HfZrCSi (110) [P4/mmm] (d_slab = 10.0 Å) was studied in MS-B86bl, where its WF equals 4.35 eV.

The (100) surface of InAl4N5 [I-4] (14.2 Å film) was studied in LDA, where its VBM depth below vacuum equals 6.09 eV.

MnRuRh2Ga2 [Cm] was studied in PBEsol, where its magnetic moment per atom equals 0.59 μB/atom.

SrAu2Al2 (100) [P4/nmm] (d_slab = 4.4 Å) was studied in r2SCAN, where its mean distance to the closest neighbouring atom equals 2.657 angstrom, its film thickness measured between the outermost atomic centers equals 2.622 angstrom and its minimum nearest-neighbour distance equals 2.499 angstrom.

A neutral missing fluorine atom (v_F) (site 1 of 2) in Fr2AsOF5 [I4mm] (36-atom cell, μi = μi(pure element)) was studied in HSE06 (remark: doubtful: it includes the strain energy of another functional's geometry), where its ΔEf equals 4.14 eV.

Within PBEsol, Au2InSbO4 [P2/m] is found to have an AuInO2–AuSbO2 mixing energy (R-3m endmembers as reference) of -18.53 meV/atom.

Within HSE06, RbKAu2S2 [Amm2] is found to have a lattice constant a of 6.965 angstrom, a cell length b of 6.554 angstrom and a lattice parameter c of 8.008 angstrom.

Within PBEsol, Ba2La6Te3S5 [Imm2] is found to have a density ρ of 5.862 g/cm^3, a mean distance to the closest neighbouring atom of 2.990 angstrom, a lattice constant a of 8.691 angstrom, a cell length b of 12.28 angstrom, a lattice parameter c of 8.763 angstrom and a mean separation ⟨d⟩ between tellurium and its 6 closest neighbors of 3.129 angstrom.

Within r2SCAN, Nb2W5 [R-3m] is found to have a mean density of states in a window of roughly ±0.2 eV centred on EF of 0.389 states/eV per atom.

Within LDA, a sheet of GeRhTe3 [R-3] (1 layer) is found to have a VBM depth below vacuum of 5.06 eV.

Within r2SCAN, a (11-20)-oriented film of SrPdSb (film thickness ~9 Å, plane indexed on the ordered lattice, Bi replacing the outermost Sb atoms) is found to have a WF of 3.87 eV.

InGaAsSb (11-20) [P3m1] (d_slab = 4.3 Å) was studied in optB88-vdW (remark: doubtful: it includes the strain energy of another functional's geometry), where its surface energy γ equals 0.47 J/m^2.

Within r²SCAN+rVV10, an atomically thin sheet of HfS2 [R-3m] (2-layer) is found to have a CBM effective mass of 0.44 m0.

SrRuGe3 [I4mm] was studied in N12 (remark: doubtful: it includes the strain energy of another functional's geometry), where its E_form equals -0.39 eV atom⁻¹.

Within r2SCAN, TlMnVCl6 (11-20) [P312] (d_slab = 12.6 Å) is found to have a calculated VBM–CBM gap of 0.62 eV.

Within HSE06, Ca2PdAl3 (10-10) [P6_3/mmc] (d_slab = 9.7 Å) (remark: doubtful: it includes the strain energy of another functional's geometry) is found to have a surface energy γ of 0.87 J/m^2.